Within r2SCAN, TaMnRuRh (F-43m) is found to have a size of the spin moment per manganese atom with spin-orbit interaction included of 3.97 μB, a size of the spin moment per ruthenium atom with spin-orbit interaction included of 0.47 μB, a size of the spin moment per rhodium atom with spin-orbit interaction included of 0.46 μB and a net μ_spin (SOC) of 4.90 μB per formula unit.

Ta5Nb2V (Pbam) was studied in r2SCAN, where its size of the spin moment per vanadium atom with spin-orbit interaction included equals 1.60 μB.

ScHfInGa (P4mm) was studied in r2SCAN, where its size of the spin moment per scandium atom with spin-orbit interaction included equals 0.36 μB and its net μ_spin (SOC) equals 0.60 μB per formula unit.

Tl2MnTe3O12 (R-3m) was studied in r2SCAN, where its size of the spin moment per manganese atom with spin-orbit interaction included equals 2.45 μB.

Within r2SCAN, Ti2TaZn (P4/mmm) is found to have a size of the spin moment per titanium atom with spin-orbit interaction included of 1.02 μB.

Within r2SCAN, Hf2CuZn (Fm-3m) is found to have a size of the spin moment per hafnium atom with spin-orbit interaction included of 0.26 μB and a net μ_spin (SOC) of 0.99 μB per formula unit.

Within r2SCAN, FeRuRh2Ir4 (P4/mmm) is found to have a size of the spin moment per iron atom with spin-orbit interaction included of 3.08 μB.

Within r2SCAN, Ta3Nb4V (P4/mmm) is found to have a size of the spin moment per vanadium atom with spin-orbit interaction included of 1.57 μB.

Within r2SCAN+rVV10, NaAgPuI6 (P312) is found to have a size of the spin moment per plutonium atom with spin-orbit interaction included of 4.14 μB.

Within r2SCAN+U+rVV10, CsSnVBr6 (P312) is found to have a size of the spin moment per tin atom with spin-orbit interaction included of 0.17 μB and a size of the spin moment per vanadium atom with spin-orbit interaction included of 2.40 μB.

Within r2SCAN, Ta2NbFe8Al (P3m1) is found to have a size of the spin moment per niobium atom with spin-orbit interaction included of 0.37 μB and a net μ_spin (SOC) of 15.93 μB per formula unit.

Within r2SCAN, FePd6Au (P4/mmm) is found to have a size of the spin moment per iron atom with spin-orbit interaction included of 3.56 μB and a net μ_spin (SOC) of 5.19 μB per formula unit.